Simulation summary

Sc2MgZn (P4/mmm), on the lattice of Sc2AgZn by DFT-r2SCAN => near-Fermi-level density of states (DOS, window half-width ≈ 0.2 eV) 0.911 states/eV per atom, mean Fermi speed 2.584 10⁵ m/s, direction-averaged Drude plasma frequency 3.661 eV, Drude ħω_p (ab-plane component) 3.705 eV, unscreened plasma frequency along c 3.571 eV, directionally averaged resistivity–mean free path product 13.55 10⁻¹⁶ Ω m²
vacancy-ordered double perovskite Cs₂SnBr₆ by DFT-r2SCAN (remark: without LO-TO splitting) => highest-frequency Γ mode without LO–TO splitting 207 cm^-1; vs measured: highest zone-centre phonon 222 cm⁻¹ (298 K, nu3 (t1u) mode)
Zn₄SbPN₆ (No. 8) by DFT-PBEsol => electron band mass 0.20 m₀
La₃AuGa₂ (No. 123), -2.25% equibiaxial strain in (001), other strain components zero by DFT-r2SCAN => lowest optical phonon frequency at Γ (imaginary shown as negative) 49.80 cm^-1